First-principles data

| formula | symmetry | case | theory | result |
|---|---|---|---|---|
| Sn2Si3Ge5 | Cm | B substituting for Si (site 2 of 3), 1 in 9 | DFT (PBE) | cell length a 7.060 angstrom; b lattice parameter 4.083 angstrom; lattice constant c 17.01 angstrom; mean dopant–neighbour distance over the 4 closest atoms 2.193 angstrom; relative change in mean atomic volume -3.172 % |
| Si2CGe | P3m1 | - | DFT (PBEsol) | cell length a 3.447 angstrom; lattice constant c 11.80 angstrom; volumetric mass density 3.853 g/cm^3; ⟨d_NN⟩ 2.061 angstrom; shortest interatomic contact 1.894 angstrom |